First-principles data

Calculations on the recoil ejection of F from the surface of fluorinated bixbyite In2O3(111), with 10.1 F per nm² (topmost F, bonded to 1 surface In atom, initial velocity along the outward normal, 1.78 nm² supercell, T = 0 K) with DFT (r2SCAN) yield an initial length of the F–In bond to the surface of 1.97 Å, a net Bader charge of the kicked fluorine atom prior to recoil of -0.73 e and a mean Bader charge on the bonded In neighbors before the kick of 2.05 e.